Computed values

(11-20)-oriented rhombohedral AuCrTe2 surface (space group R-3m), 5.9 Å thick layer by r²SCAN → nearest-neighbor distance averaged over all atoms 2.599 Å, slab thickness between the outermost nuclei 4.018 Å, separation of the closest pair of atoms 2.517 Å
(100)-oriented tetragonal Y3Te2Se surface (space group I4/mmm), 8.4 Å thick layer by r²SCAN → mean density of states in a window of roughly ±0.2 eV centred on E_F 0.676 states/eV per atom
Ti2FeIr2CuAl2 (space group P-4m2) by r²SCAN → a 4.238 Å, cell parameter along the c axis 6.021 Å
Pd11SiIn4 (space group Cm), close pair by r²SCAN → shortest Si···Si pair distance d_min 3.402 Å
cinnabar-type cadmium telluride, Hg(Cd), substituted fraction x = 1/12 by HSE (remark: doubtful: it includes the strain energy of another functional's geometry) → substitutional energy 0.63 eV
rhombohedral MoCo3Si4 (space group R3) by GGA-PBEsol → enthalpy of formation -0.52 eV/atom
MgPb4Se5 (space group C2/m), (100) surface, 12.2 Å film by r2SCAN+SOC (remark: doubtful: it includes the strain energy of another functional's geometry) → surface formation energy 0.32 J/m2
Mn2GeBr6 (space group C2/m), Te substituting for Br (next to 2 Ge and 1 Mn), 1 in 24 by r2SCAN+rVV10 → a 16.67 Å, lattice parameter b 3.899 Å, cell parameter along the c axis 7.840 Å, average distance from the dopant site to its 3 nearest neighbors 2.769 Å, relative change in volume per atom 0.532 %
Ca2CdO3 (space group Immm), (001) surface, 10.0 Å film by r2SCAN+D3(BJ) → electron affinity 1.60 eV
orthorhombic Ta2W (space group Cmcm) by HISS → calculated electronic band gap 0.00 eV
trigonal Hf2VCN2 (space group P3m1), Ti(Hf) (next to 6 N), substituted fraction x = 1/8 by r²SCAN (remark: doubtful: the cells may differ in a second way, such as a distortion that only some of them made, so their differences needn't come from the stated change) → substitutional energy -0.11 eV
(11-20)-oriented trigonal nickel monoaluminide surface (space group P3m1), 4.1 Å thick layer by MACE-MPA-0 (machine-learned potential) → surface formation energy 1.57 J/m2
CdI2-type zirconium ditelluride, Ag(Zr), substituted fraction x = 1/9 by PET-OMat-S (machine-learned potential) (remark: doubtful: it includes the strain energy of another functional's geometry) → substitutional energy 3.70 eV
trigonal Ti6In2O (space group P-3m1) by r²SCAN → mean atomic volume 16.1 Å^3/atom
tetragonal MgY2Cu2 (space group P4/mbm) by HISS → mean density of states in a window of roughly ±0.4 eV centred on E_F 0.720 states/eV per atom
MoWO6 (space group P4mm) by DFT-LDA (remark: doubtful: the gap is so narrow that the bands may be crossed or inverted) → calculated electronic band gap 0.02 eV
Nb2Pd (space group I4/mcm), (101) surface, 9.9 Å film by BEEF-vdW (remark: doubtful: it includes the strain energy of another functional's geometry) → surface formation energy 2.05 J/m2
tetragonal CoNi4 (space group I4/m) by EAM (force field) → mean atomic volume 11.5 Å^3/atom
cubic SrLaCoH6 (space group F-43m) by r²SCAN → mean density of states in a window of roughly ±0.4 eV centred on E_F 0.047 states/eV per atom, spin polarization near E_F 0.15 %, largest single-site spin moment (m_max) 1.465 Bohr magnetons
(110)-oriented cubic YbHg surface (space group Pm-3m), 15.6 Å thick layer by PET-OMat-S (machine-learned potential) → surface formation energy 0.84 J/m2
(100)-oriented tetragonal Pd7ZnSb2As2 surface (space group I4/mmm), 8.0 Å thick layer by GAM → E_vac − E_F 4.34 eV
triclinic PtTeSe4 (space group P-1), free-standing 2D crystal, thickness 1 layer by DFT-LDA → ionization potential (IP) 5.46 eV
(11-20)-oriented rhombohedral Sc4PtNi2Au surface (space group R-3m), 4.6 Å thick layer by HSE → E_vac − E_F 3.31 eV
monoclinic MgBeSe2 (space group Cm), V(Se)⁰ (next to 1 Be), calculated in a cell of 48 atoms by HSE → largest displacement of a host atom 0.440 Å